First-principles data

Q: What does r2SCAN give for cubic Zr3N4?
A: The electron effective mass m_n* (density of states) is 0.66 m_0, the conduction band effective density of states N_c at 300 K is 1.3e+19 cm^-3, the energy offset of the second conduction band from the first is 0.00 eV, the effective mass of a hole (m*_h) is 0.80 m_0, the hole density-of-states effective mass is 1.8 m_0 and the N_v at 300 K is 5.9e+19 cm^-3.

Task: estimate the r2SCAN+rVV10 result for orthorhombic ZrNiTe2 (Cmce).
Answer: absorption cross section per unit volume of a small sphere in water from 400 to 700 nm 12 μm²/μm³ and absorption cross section per unit volume of a small sphere in water from 700 to 1350 nm 5.5 μm²/μm³

Task: estimate the r2SCAN result for Rh3PdSb2 (Pmc21).
Answer: theoretical E_g (with SOC) 0.00 eV

Task: estimate the r2SCAN result for Ta3Mn (Immm).
Answer: DOS at E_F with SOC 0.66 per eV per atom and atomization energy per atom with SOC 6.43 eV per atom

Task: estimate the r2SCAN+rVV10 result for trigonal BSeF (P3m1).
Answer: C11 171 GPa, C12 25.6 GPa, C13 3.7 GPa, C33 30.4 GPa, C44 7.9 GPa and C14 1.7 GPa

Task: estimate the r2SCAN result for tetragonal Pt4NiSr2Si3 (P-4m2).
Answer: DOS at E_F with SOC 0.53 per eV per atom

Task: estimate the r2SCAN result for orthorhombic Al6PtCo5 (Cmmm).
Answer: E_f -0.6 eV per atom

Task: estimate the r2SCAN+U shifted to the HSE06 gap result for tetragonal NiCs2F5 (P4/mmm).
Answer: direct absorption onset at α = 1 μm⁻¹ 4.57 eV, theoretical offset of the absorption onset above the band gap 0.90 eV, direct absorption onset at α = 10 μm⁻¹ 5.17 eV, absorption coefficient at 589 nm from direct transitions 0.00 per μm and ideal solar conversion efficiency of a 0.5 micron thick PV cell without phonon-assisted absorption 0.0 %

Task: estimate the r2SCAN result for monoclinic Sr3B2O6 (C2/m).
Answer: K/G 2.68, longitudinal elastic wave velocity (v_l) 5.56 km/s, transverse speed of sound 2.78 km/s, Debye sound velocity v_D 3.11 km/s, Debye temperature (Θ_D) 391 K and minimum lattice thermal conductivity 1.1 W/m-K

Task: estimate the r2SCAN result for rhombohedral PbK4F6 (R-3c).
Answer: mean atomic volume 19 Å3/atom

Task: estimate the r2SCAN+rVV10 result for triclinic C8H17N5O2 (P-1).
Answer: m_h* (2° from a) 2.1 m_0, m_h* (3° from b*) 24 m_0 and m_h at 2° to the (001) plane normal 49 m_0

Q: What does r2SCAN give for orthorhombic SmSeO3Cl (Pnma)?
A: The EFG V_zz (Se) is -36.1 ×10²¹ V/m², the asymmetry parameter η of the Se EFG tensor is 0.17, the EFG V_zz (Cl) is 4.70 ×10²¹ V/m², the asymmetry parameter η of the Cl EFG tensor is 0.38, the size of the Cl NMR quadrupolar coupling C_Q is 9.29 MHz and the highest ν_NQR(Cl) is 4.76 MHz.

Q: What does r2SCAN give for tetragonal Cr4V3Nb (P4/mmm)?
A: The bare Drude plasma energy is 5.66 eV, the lowest of the three principal unscreened plasma energies is 5.57 eV, the energy of the lowest plasmon mode is 10.46 eV, the percentage of solar radiation absorbed by an opaque slab is 42 %, the visible transmittance T_vis at a film thickness of 10 nm is 14 % and the spectral width of the hyperbolic regime is 0.00 eV.

Task: estimate the r2SCAN result for cubic Fe21Ti2B6 (Fm-3m).
Answer: mean atomic volume 11 Å3/atom

Task: estimate the r2SCAN+U+rVV10 result for NiCrCl6 (P-31m).
Answer: resistivity–mean free path product along the worst axis 59.4 ×10⁻¹⁶ Ω m² and current spin polarization 100 %

Task: estimate the r2SCAN+rVV10 result for Sr2ZnSbP (Cmc21).
Answer: mean Sr Bader volume 20.4 Å3, mean Zn Bader volume 19.1 Å3, mean Sb Bader volume 47.6 Å3 and mean P Bader volume 36.4 Å3

Q: What does r2SCAN+U give for tetragonal NiYBaO4 (I4mm)?
A: The R(450 nm) is 11 %, the R(550 nm) is 13 %, the R(633 nm) is 10 % and the R(650 nm) is 11 %.

Q: What does r2SCAN give for monoclinic InSrGe (C2/m)?
A: The resistivity–mean free path product along the worst axis is 81.5 ×10⁻¹⁶ Ω m².

Q: What does r2SCAN + SOC give for trigonal CdAgLaAs2 (P3m1)?
A: The spin splitting ΔE_VB is 0.00 meV, the valence-band spin-splitting strength α_v is 0.06 eV Å, the spin splitting Δ_CB is 0.00 meV and the conduction-band spin-splitting coefficient α is 0.23 eV Å.

Task: estimate the r2SCAN result for CaPdP (Pmc21).
Answer: interband ε_2 at 3 eV 9.8 and interband ε_2 at 5 eV 5.5

Task: estimate the r2SCAN result for tetragonal ZnRuSr2N (P4/mmm).
Answer: n(Ru 4d) per atom summed over filled states 7.3, occupied Ru 4d band center relative to the Fermi level -1.92 eV, n(Zn 3d) per atom summed over filled states 10, occupied Zn 3d band center relative to the Fermi level -7.41 eV, n(N 2p) per atom summed over filled states 4.2 and occupied N 2p band center relative to the Fermi level -4.25 eV

Q: What does r2SCAN give for cubic MnCrWTa (F-43m)?
A: The R(450 nm) is 61 %, the R(550 nm) is 62 %, the R(633 nm) is 65 % and the R(650 nm) is 65 %.

Task: estimate the r2SCAN result for trigonal Be2CaP2 (P-3m1).
Answer: incompressibility 85 GPa

Task: estimate the HSE06 result for tetragonal ScCu2GdO2Se2 (P4mm).
Answer: theoretical minimum vertical gap between the valence and conduction bands 2.11 eV

Q: What does r2SCAN+U shifted to the HSE06 gap give for V4O5F7 (P1)?
A: The theoretical offset of the absorption onset above the band gap is 0.16 eV, the direct absorption onset at α = 10 μm⁻¹ is 3.34 eV, the absorption coefficient at 589 nm from direct transitions is 0.00 per μm and the ideal solar conversion efficiency of a 0.5 micron thick PV cell without phonon-assisted absorption is 6.8 %.

Task: estimate the r2SCAN+rVV10 result for triclinic AgC2N2H4S (P-1).
Answer: EFG V_zz (Ag) -17.3 ×10²¹ V/m², asymmetry parameter η of the Ag EFG tensor 0.19, EFG V_zz (S) 20.2 ×10²¹ V/m², asymmetry parameter η of the S EFG tensor 0.07, size of the S NMR quadrupolar coupling C_Q 33.8 MHz and highest ν_NQR(S) 16.9 MHz

Task: estimate the r2SCAN shifted to the HSE06 gap result for rhombohedral OsHgCa2O6 (R3).
Answer: theoretical offset of the absorption onset above the band gap 0.11 eV, direct absorption onset at α = 10 μm⁻¹ 1.44 eV and ideal solar conversion efficiency of a 0.5 micron thick PV cell without phonon-assisted absorption 28.1 %

Task: estimate the r2SCAN+rVV10 result for monoclinic ScAgKCl5 (C2/c).
Answer: minimum Sc–Cl interatomic distance 2.45 Å, minimum Ag–Cl interatomic distance 2.54 Å and minimum K–Cl interatomic distance 3.06 Å

Task: estimate the r2SCAN result for tetragonal MgLa8 (I4/mmm).
Answer: interband ε_2 at 3 eV 7.1 and interband ε_2 at 5 eV 3.0

Task: estimate the r2SCAN+rVV10 result for orthorhombic Pd3K2Se4 (Fddd).
Answer: minimum Pd–Se interatomic distance 2.46 Å and minimum K–Se interatomic distance 3.42 Å

Task: estimate the r2SCAN+rVV10 result for monoclinic AsTe2 (C2/m).
Answer: E_f 0.1 eV per atom

Q: What does r2SCAN give for monoclinic Y2GeO5 (P2_1/c)?
A: The EFG V_zz (Ge) is 8.19 ×10²¹ V/m², the asymmetry parameter η of the Ge EFG tensor is 0.77, the size of the Ge NMR quadrupolar coupling C_Q is 38.8 MHz and the highest ν_NQR(Ge) is 6.15 MHz.